tetragonal In₂SnTe (I4̄2d, #122), neutral Sn_Te defect, 32-atom cell / HSE06 hybrid DFT / calculated energy gap between occupied and unoccupied states 0.000 eV
orthorhombic CdHg₄Zn₃Te₈ (Cmm2, #35), Bi_Zn defect (site 2 of 2), 1 in 6 / DFT-LDA / calculated energy gap between occupied and unoccupied states 0.000 eV
PtPdTe2Se2 (Pc), neutral Pd-on-Te antisite (next to 1 Pd, 2 Pt and 1 Se), 24-atom cell / optB86b-vdW / calculated energy gap between occupied and unoccupied states 0.000 eV
orthorhombic BiSbTe (Pnma, #62), Sn_Sb defect, 1 in 8 / optPBE-vdW / calculated energy gap between occupied and unoccupied states 0.000 eV